## CuIn2O4 in Fd-3m, #227, V_{Cu}×, 28-atom cell
GGA-PBE results
mean outward shift of the defect site's first shell of neighbours: 0.177 Å
largest shift of a host atom: 0.186 Å

## LaLuY2O6 in Cm, #8
GGA-PBEsol results
computed band gap: 4.00 eV

## GeSi8C3 in P3m1, #156, Ge_{Si}× (site 5 of 8), 36-atom cell, from the pure elements
PBE+D3 results
remark: doubtful: it includes the strain energy of another functional's geometry
formation energy: 0.45 eV

## LaIr3B2 in P6/mmm, #191
rSCAN results
density of states within about 0.4 eV of the Fermi level: 0.347 states/eV per atom

## CeAgCuGe2 in I-4m2, #119
GGA-PBE results
lattice constant a: 4.235 Å
lattice constant c: 10.76 Å
density: 7.864 g/cm³
mean distance to the nearest neighbour: 2.665 Å
shortest distance between two atoms: 2.476 Å

## CoCuAl2 in P4/mmm
PET-OMat-S (machine-learned potential) results
bulk modulus: 140 GPa

## ordered Sn0.5Ge0.5 in P63mc, #186, P_{Ge}, 1 in 24
GGA-PBE results
lattice constant a: 4.393 Å
lattice constant c: 7.175 Å
mean distance from the doped site to its 4 nearest neighbours: 2.666 Å
change in volume per atom: -0.019 %

## inverse Heusler Mn2RuSi in F-43m, #216
GGA-PBEsol results
remark: doubtful
net magnetic moment: 0.50 μB per atom

## Ca2CrReO6 in Fm-3m, #225
PET-OMat-S (machine-learned potential) results
shear modulus (Hill average): 68.71 GPa
Young's modulus (Hill average): 181.9 GPa
elastic constant C11: 294.0 GPa
elastic constant C12: 111.3 GPa
elastic constant C44: 56.72 GPa
highest zone-centre vibration of the computed cell: 896.6 cm⁻¹

## ferroelectric LiNbO3 in R3c, #161, V_{Nb}×, 40-atom cell, from the pure elements
LDA results
remark: doubtful: it includes the strain energy of another functional's geometry
formation energy: 18.32 eV

## CoNi2Si6 in P-3m1, #164, (10-10) surface, 9.9 Å film
GGA-PBE results
mean distance to the nearest neighbour: 2.300 Å
distance between the film's outermost nuclei: 8.753 Å
shortest distance between two atoms: 2.240 Å

## ordered Hf0.25Ti0.75Si in Pm, #6, Al_{Si} (site 1 of 4), 25% Al
r²SCAN results
density of states within about 0.4 eV of the Fermi level: 0.472 states/eV per atom